amorphous InGaZnO$_{4}$ with a low mass density of 4.75 g cm⁻³, O atom (neighbours Zn at 1.91 Å (which has 4 O), In at 2.07 Å (4 O), In at 2.20 Å (5 O); 2.87 Å from the defect) at an O vacancy (charge 0; the missing O was bonded to 3 In; nearest metals In at 1.8 Å, In at 1.9 Å, In at 2.3 Å, Ga at 3.2 Å and Zn at 3.6 Å), broadening width 1 eV, energies corrected to reproduce the experimental peak in ZnO | LAK with a full core hole on r2SCAN geometries (remark: such values missed their lab check; a learned potential made the glass) | O K-edge absorption threshold (taken at a cross-section of 0.25 Mb) 530.44 eV | spectral centroid E$_{c}$ of the oxygen K-edge absorption in the range 528 to 548 eV 538.23 eV | O K-edge XANES peak energy (peak 1 of 3) 534.4 eV | photon energy of O K-edge absorption peak 2 of 3 538.5 eV | energy of the 3rd of 3 peaks in the O K-edge XAS spectrum 543.2 eV